According to r2SCAN, H at an interstitial site next to a native O interstitial in cubic yttria (No. 206) (charge -1, C1 symmetry, local vibrational mode: the highest of 5, mainly a stretch of O-H) has a KE(defect H)/KE(mode) of 0.92, a KE(defect O)/KE(mode) of 0.07 and a displacement angle θ relative to ⟨110⟩ (defect H) of 25 deg.

According to r2SCAN, an extra Re atom in amorphous Zr41Si11N48 (relaxed from the largest voids, mean over sites) (remark: a learned potential made the glass) has a Bader charge of Re at the saddle point of the lowest-barrier hop of -0.40 e, a volume enclosed by the zero-flux surfaces around Re at the lowest-barrier hop's saddle point of 21.1 Å³, a magnetic moment of Re at the easiest hop's saddle of 0.1 μ_B and a shortest interatomic distance to Re at the saddle point of the minimum-barrier jump of 2.18 Å.

At the LC-ωPBE-D3(BJ)/SMD//B3LYP-D4 with no outer waters level, the aqueous equilibrium [Cr(C3H2O4)(H2O)4]⁺ + C3H2O4²⁻ ⇌ [Cr(C3H2O4)2(H2O)2]⁻ + 2 H2O (ligand, in any protonation state: malonate) (remark: the same calculation in ωB97M-V/SMD missed its lab check; the method's mean absolute error on like measurements is 10.4 log units) shows a log10 K_assoc at T = 25 °C of 20.8.

At the r2SCAN+rVV10 level, an adsorbed Ti 2-mer on clean rutile-type TiO2(110) (most stable cluster geometry obtained, surface reaction not included) (remark: this method missed its lab check; the intact adatom is only metastable; rests on an intact structure that is metastable against reacting with the surface; depends on the slab's thickness) shows an energy gain per atom on clustering of isolated adatoms (positive if clustering is favourable) of -0.22 eV and an E_(N−1) + E1 − EN (adsorbed clusters and isolated adatom) of -0.44 eV.

According to transition-state theory on RPBE//r2SCAN+rVV10, the etch step (*C)2CH2 → the surface without it + CH2(g) (CH2 leaving; once the site has reacted with 1 H2) on diamond(111), with one H on each top C atom (0.88 nm² cell) (remark: r2SCAN+rVV10 missed its lab check on barriers; a spin crossing wasn't calculated; the path was followed in a higher electronic state) has a log10 rate constant for passage through the transition state (s⁻¹, T = 25 °C) of -44.3, a log10 rate constant for passage through the transition state (s⁻¹, T = 250 °C) of -18.8 and a log10 rate constant for passage through the transition state (s⁻¹, T = 600 °C) of -5.0.

According to PBEsol ΔSCF on r2SCAN+rVV10 geometries, an O atom (bonded to C and Ti, and to Al of the surface; O-C 1.44 Å, O-Ti 1.99 Å, O-surface Al 1.89 Å) of intact adsorbed Ti(OiPr)4 on a-Al2O3 (7.2 OH/nm²) (at a coverage of 0.45/nm²) (remark: not checked against measurements; one small patch, and a learned potential made the glass; the surface is metastable, as it has a lower form; a bond of the surface opens) has an O 1s binding energy shift referenced to the O bonded to C and Ti in gas-phase TTIP of 0.42 eV.

According to r2SCAN+rVV10//rev-vdW-DF2, the reaction Ni(CH2CHCH2)(Cp)* → Ni(CH2CHCH)(Cp)* + H* on Si-terminated NiSi2(111) precovered with 5.2 I per nm² (A = 1.15 nm²) (remark: the same calculation in rev-vdW-DF2 missed its lab check on clean surfaces' barriers; the barrier may be too high, as the path starts above the reactants' lowest state; the barrier may be too low, as DFT didn't follow the whole path) has a transition-state energy relative to the adsorbed reactant of 0.78 eV.

At the r2SCAN on HSE06 geometries level, C replacing N next to Mg replacing Si in β-silicon nitride (charge 0, spin 1/2, on the N site with 3 Si at a mean 1.73 Å, about C1 symmetry, nucleus: Mg with 3 N at 1.90 to 1.92 Å and 1 C at 2.27 Å, part of the defect, 2.27 Å from the atom with the most spin) shows an e²qQ/h for ²⁵Mg of 23.7 MHz and a Voronoi spin population of the atom of 0.051 electrons.

According to r2SCAN+rVV10//rev-vdW-DF2, N(CH3)2 ligand loss, Al(N(CH3)2)2(C5H4Et)(ads) → Al(N(CH3)2)(C5H4Et)(ads) + N(CH3)2(ads), on the Al-terminated RuAl(100) surface (remark: the same calculation in rev-vdW-DF2 missed its lab check; an adsorbate's ring lies on the surface, and has nearly left its metal) has a transition-state energy relative to the adsorbed reactant of 1.00 eV.

According to r2SCAN with a full core hole, an O atom (neighbours Ga at 1.86 Å (which has 4 O), Zn at 2.00 Å (4 O), Zn at 2.04 Å (5 O), Zn at 2.09 Å (5 O)) in amorphous InGaZnO_x (In/Ga/Zn molar ratio 1/1/2) (quenched sample no. 6, free of defects, convolved with a 1 eV broadening function, energies calibrated on the observed peak of ZnO) (remark: such values missed their lab check; a learned potential made the glass) has an O K-edge absorption threshold (taken at a cross-section of 0.25 Mb) of 532.64 eV, an O K-edge XAS centroid (528–548 eV) of 538.70 eV, a 1st peak energy in O K-XANES (of 2 peaks) of 535.3 eV and an O K-edge XAS peak position (peak 2 of 2) of 536.8 eV.

At the optB88-vdW//rev-vdW-DF2 level, the reaction H2* → 2 H* on Al/Ir-terminated IrAl(110) precovered with 2.9 N(CH3)2 per nm² (1.02 nm² cell) (remark: the same calculation in rev-vdW-DF2 missed its lab check on clean surfaces' barriers; the saddle is mainly another motion than the bond's breaking) shows a transition-state energy relative to the adsorbed reactant of 0.28 eV, a reverse activation energy relative to the separately adsorbed products of 1.52 eV and a transition-state energy relative to the gas-phase reactant of 0.17 eV.

According to r2SCAN+rVV10, one HF molecule in SiO2 (amorphous) (at one cell's bottleneck, in a ring of 9 Si and 9 O atoms, centred 2.34 Å from the nearest atom of the undisturbed glass, closest contact H to O 1.68 Å, at the transition state) (remark: a learned potential made the glass) has a molecular Bader charge of -0.05 e, a bond length of the molecule of 0.947 Å, a maximum displacement magnitude among the glass matrix atoms of 0.39 Å and a distortion energy of the glass matrix of 0.18 eV.